Within hybrid DFT (HSE06), a Ga vacancy defect in Ga1 In3 O6 (space group Ia3̄, no. 206) (remark: further charges may be stable) is found to have an ε(+/2+) − E_v of 0.60 eV, an E_c − ε(+/2+) of 2.15 eV, an ε(0/+) − E_v of 1.37 eV, a donor ionization energy (0/+) of 1.38 eV, an ε(3-/0) − E_v of 1.64 eV and an E_c − ε(3-/0) of 1.11 eV.
A neutral vanadium vacancy defect in brannerite-type CuV₂O₆ (space group C2/m, no. 12) (V-rich) was studied in DFT (r2SCAN), where its defect formation enthalpy ΔH_f equals 11.54 eV.
the (001) Br3 Sm1 surface (space group Cmcm, no. 63) (top layer Br, then SmBr) was studied in r2SCAN+rVV10, where its surface formation energy equals 0.24 J/m^2.
O on N's site next to Sc on Ga's site in wurtzite GaN (space group P63mc) was studied in hybrid DFT (HSE06), where its binding energy E_b (E_F at the VBM, positive if bound) equals 0.35 eV, its binding energy E_b (E_F at midgap, positive if bound) equals 0.35 eV, its binding energy E_b (E_F at the CBM, positive if bound) equals 0.35 eV and its binding energy E_b (neutral pair from neutral constituents, positive if bound) equals 0.35 eV.
An O vacancy defect in Ag2 O4 W1 (space group Pnnm, no. 58) (site 8h at 0.19 0.42 0.26) was studied in DD-RSH-CAM, where its ε(0/2+) − E_v equals 2.69 eV, its E_c − ε(0/2+) equals 1.13 eV, its acceptor ionization energy (-/0) equals 3.02 eV, its E_c − ε(-/0) equals 0.80 eV, its ε(2-/-) − E_v equals 3.70 eV and its E_c − ε(2-/-) equals 0.13 eV.
the (001) Ca1 In1 Pd1 surface (space group Pnma, no. 62) (top layer In, then Pd) was studied in DFT (r2SCAN), where its surface formation energy equals 1.12 J/m^2.
Within r2SCAN+rVV10 with HSE06 band edges, a Ni-for-Ge substitution in Ge1 Sb2 Te4 (space group R3m, no. 160) (in the growth that favours it most) is found to have an E_f(q = -2, E_F = E_VBM) of 1.44 eV.
Within hybrid DFT (HSE06), Cu on Mg's site in antifluorite Mg2Ge (space group Fm-3m) is found to have an acceptor ionization energy (-/0) of 0.02 eV and an E_c − ε(-/0) of 0.49 eV.
An interstitial H atom in Ca5 Ga6 O14 (space group Cmc2₁, no. 36) was studied in r2SCAN with HSE06 band edges, where its ε(-/+) − E_v equals 4.05 eV and its E_c − ε(-/+) equals 0.86 eV.
Interstitial H in In4As3P (space group P-43m) was studied in hybrid DFT (HSE06), where its ε(0/+) − E_v equals 0.65 eV and its donor ionization energy (0/+) equals 0.00 eV.
Within r2SCAN with HSE06 band edges, a Mg vacancy defect in Mg2 Mo3 O8 (space group P6₃mc, no. 186) (site 2b at 1/3 2/3 0) is found to have an ε(2-/-) − E_v of 0.91 eV and an E_c − ε(2-/-) of 1.00 eV.
The (11-20) surface of CdGa4Sb4S (space group R3m) (ending in CdGa4Sb4S over CdGa4Sb4S, from the bulk band edges) was studied in r2SCAN+rVV10, where its CBM depth below vacuum equals 4.27 eV.
Within r2SCAN with HSE06 band edges, an O vacancy defect in As4 La2 O9 (space group P1̄, no. 2) (site 2i at 0.15 0.6 0.64) (remark: further charges may be stable) is found to have an ε(0/2+) − E_v of 2.11 eV, an E_c − ε(0/2+) of 2.55 eV, an acceptor ionization energy (-/0) of 3.54 eV, an E_c − ε(-/0) of 1.13 eV, an ε(2-/-) − E_v of 3.65 eV and an E_c − ε(2-/-) of 1.02 eV.
Within r2SCAN with HSE06 band edges, interstitial K in Ag4 K2 S3 (space group C2/m, no. 12) is found to have an ε(0/+) − E_v of 0.86 eV and a donor ionization energy (0/+) of 0.02 eV.
Antisite Mg on the In sublattice in In1 Li1 Mg2 Se4 (space group Pmn2₁, no. 31) was studied in r2SCAN+rVV10 with HSE06 band edges (remark: further charges may be stable), where its no. of unpaired electrons for defect charge 0 equals 1 and its no. of unpaired electrons for defect charge -1 equals 0.00.
Within hybrid DFT (HSE06), interstitial Cu in sulvanite-type Cu₃TaS₄ (space group P4̄3m, no. 215) is found to have an ε(0/+) − E_v of 2.21 eV, a donor ionization energy (0/+) of 0.71 eV, an acceptor ionization energy (-/0) of 2.75 eV and an E_c − ε(-/0) of 0.17 eV.